In [I4/mmm], As substituting for In, 1 in 32 | HSE | near-Fermi-level density of states (DOS, window half-width ≈ 0.4 eV) 0.381 states/eV per atom
TiSi$_{3}$TaC$_{5}$ [No. 156], Zr atom occupying a Ta lattice site (Zr$_\text{Ta}$), 1 of 4 replaced | HSE | near-Fermi-level density of states (DOS, window half-width ≈ 0.4 eV) 0.168 states/eV per atom
HfNb$_{2}$TiO$_{8}$ [No. 6], F atom occupying an O lattice site (F$_\text{O}$) (site 4 of 8), 1 of 16 replaced | HSE | near-Fermi-level density of states (DOS, window half-width ≈ 0.4 eV) 0.195 states/eV per atom
Co3AuN [Pm-3m, #221], Mn substituting for Au (Mn(Au)), 1 out of 8 | r²SCAN | near-Fermi-level density of states (DOS, window half-width ≈ 0.4 eV) 0.551 states/eV per atom | spin polarization near the Fermi level -64.73 % | net spin magnetization integrated over the cell 43.45 Bohr magnetons | highest spin magnetic moment among all atomic sites 3.968 Bohr magnetons
ZrNb2MoS8 [P3m1], neutral Mo-on-S antisite (site 4 of 8), 36-atom cell | rVV10 (remark: doubtful: a label or description may not fit the structure that was computed) | near-Fermi-level density of states (DOS, window half-width ≈ 0.4 eV) 0.415 states/eV per atom | spin polarization near the Fermi level 5.57 % | net spin magnetization integrated over the cell 1.91 Bohr magnetons | highest spin magnetic moment among all atomic sites 1.512 Bohr magnetons
Mg$_{14}$InBi [No. 123] | GGA-PBEsol | near-Fermi-level density of states (DOS, window half-width ≈ 0.4 eV) 0.414 states/eV per atom
FeMnAl$_{2}$ [No. 123] | r²SCAN | near-Fermi-level density of states (DOS, window half-width ≈ 0.4 eV) 0.565 states/eV per atom | spin polarization near the Fermi level -35.78 % | highest spin magnetic moment among all atomic sites 2.970 Bohr magnetons
Ti$_{3}$Ni$_{2}$Si$_{3}$ [No. 63], neutral Ti monovacancy (V$_\text{Ti}$) (15-fold site), 48-atom supercell | r2SCAN+rVV10 | near-Fermi-level density of states (DOS, window half-width ≈ 0.4 eV) 0.613 states/eV per atom
Ti$_{5}$Nb$_{5}$Si$_{6}$ [No. 8] | MGGAC | near-Fermi-level density of states (DOS, window half-width ≈ 0.4 eV) 0.716 states/eV per atom
NbW$_{3}$Se$_{7}$Te [No. 156], neutral Se monovacancy (V$_\text{Se}$) (site 3 of 7), 48-atom supercell | optB86b-vdW | near-Fermi-level density of states (DOS, window half-width ≈ 0.4 eV) 0.327 states/eV per atom
GeZrSSe$_{3}$ [No. 1] | rev-vdW-DF2 | near-Fermi-level density of states (DOS, window half-width ≈ 0.4 eV) 0.258 states/eV per atom
FeB$_{4}$ [No. 58], Al atom occupying a Fe lattice site (Al$_\text{Fe}$), 1 of 8 replaced | r²SCAN | near-Fermi-level density of states (DOS, window half-width ≈ 0.4 eV) 0.305 states/eV per atom